{"formula": "HfRuFeGe", "sg": "F-43m", "xc": "MACE-MPA-0 (machine-learned potential)", "bulk elastic modulus [GPa]": 217}
{"formula": "MgCd2ZnTe4", "sg": "Pmm2", "xc": "PET-OMAD-S (machine-learned potential)", "bulk elastic modulus [GPa]": 41}
{"formula": "RbCu4Bi3", "sg": "P4/mmm", "xc": "SevenNet-l3i5 (machine-learned potential)", "bulk elastic modulus [GPa]": 30}
{"formula": "zincblende magnesium telluride", "xc": "DFT-LDA", "bulk elastic modulus [GPa]": 39}
{"formula": "MgVN2", "sg": "R-3m", "case": "FM spin arrangement", "xc": "DFT (PBEsol)", "bulk elastic modulus [GPa]": 227}
{"formula": "Co4Ni3Ag", "sg": "P2/m", "xc": "MACE-MPA-0 (machine-learned potential)", "bulk elastic modulus [GPa]": 190}
{"formula": "Tl3ClBr2", "sg": "P-3m1", "xc": "r2SCAN meta-GGA", "bulk elastic modulus [GPa]": 20}
{"formula": "Al7P2As3N2", "sg": "R3m", "xc": "PET-OMat-S (machine-learned potential)", "bulk elastic modulus [GPa]": 84}
{"formula": "ZrRhAl5", "sg": "P4/mmm", "xc": "DFT (PBEsol)", "bulk elastic modulus [GPa]": 121}
{"formula": "SrNiGa6", "sg": "P4/mmm", "xc": "DFT (PBEsol)", "bulk elastic modulus [GPa]": 75}
{"formula": "Ag2UO4", "sg": "I4/mmm", "xc": "rVV10+U", "bulk elastic modulus [GPa]": 100}
{"formula": "HgAl4As4Se", "sg": "R3m", "xc": "PET-OMAD-S+D3(BJ) (machine-learned potential)", "bulk elastic modulus [GPa]": 69}
{"formula": "EuCo4Sb3", "sg": "P4/mmm", "xc": "MACE-MPA-0 (machine-learned potential)", "bulk elastic modulus [GPa]": 75}
{"formula": "Cs2HfClBr5", "sg": "I4mm", "xc": "r2SCAN meta-GGA", "bulk elastic modulus [GPa]": 11}
{"formula": "Sc3SbSe2Te4", "sg": "Pm", "xc": "MACE-MPA-0+D3(BJ) (machine-learned potential)", "bulk elastic modulus [GPa]": 27}
{"formula": "MoCoGaC", "sg": "P63mc", "xc": "DFT (PBEsol)", "bulk elastic modulus [GPa]": 209}